Calculated properties

DFT-r2SCAN gives La6IrIn2 (P-62m) a density of 7.32 g/cm3 and a cohesive energy E$_{c}$ of 4.47 eV atom⁻¹.
DFT-HSE06 gives Tl2Se3 (C2/c) a calculated smallest valence-to-conduction band separation at the same k-point of 1.29 eV.
DFT-r2SCAN gives Co2 Cs1 P2 (I4/mmm) (remark: the magnetic order is undecided) a largest atom-resolved magnetic moment of 0.30 Bohr magnetons, a μ$_{0M}$ of 0.00 T, an abs((N_↑ − N_↓)/(N_↑ + N_↓)) at E$_{F}$ of 0.0 % and an E(lowest non-FM order) − E(FM) of -1 meV per magnetic atom.
G0W0 from r2SCAN (with r2SCAN's spin-orbit coupling added) predicts that K2 O6 Te1 Ti1 (Fm$\bar{3}$m) has a calculated lowest direct G₀W₀ quasiparticle gap including SOC of 3.50 eV and a calculated energy difference between the lowest direct and fundamental quasiparticle gaps (G₀W₀ including spin–orbit coupling) of 0.05 eV.
DFT-r2SCAN gives O6 Sc2 W1 (P$\bar{3}$1m) (remark: without LO-TO splitting) a highest-frequency Γ mode without LO–TO splitting of 846 cm-1.
a learned potential, Reuss's bound at 300 K, on a structure that the potential relaxed and DFT didn't predicts that Y3MgRh4 (Im-3m) has a bulk modulus in the Reuss approximation at 300 K computed with a machine-learned force field of 114.2 GPa.
DFT-r2SCAN predicts that HgTiO3 (R-3c) has a G-modulus of 87 GPa and a Young's modulus E of 229 GPa.
DFT-r2SCAN gives Cl1 Cu1 Hg1 Se1 (Pbam) a net spin moment of 0.00 μB per atom.